[HSE06 ΔSCF on r2SCAN+rVV10 geometries] α-cristobalite SiO2 (101) with silanol number α_OH = 4.9 nm⁻² (single silanols), C atom (in C4H12N2Sn; bonded to 3 H and N; C-N 1.44 Å) of the adsorbed product of the step O-Sn(NMe2)3* + H → O-Sn(NMe2)2* + HNMe2 (earlier: Sn(NMe2)4 binds at O-H and loses NMe2 as HNMe2), surface coverage 0.61 nm⁻² (remark: its lab check passed, but had no case like this; the product may have lower forms): C 1s binding energy (referenced to the vacuum level of the adsorbate-free surface, calibrated to one measured line) = 291.56 eV